Computed values

Compound, Symmetry, Case, Functional, Result
Al1 In1 Nb6, "Pm-3, no. 200", -, PBE, density of states within about 0.4 eV of the Fermi level 1.298 states/eV per atom; highest zone-centre vibration of the computed cell 265.9 cm⁻¹
HfTaNbC3, P3m1, "Lu substituting for Hf, 1 in 4", revPBE, density of states within about 0.4 eV of the Fermi level 0.279 states/eV per atom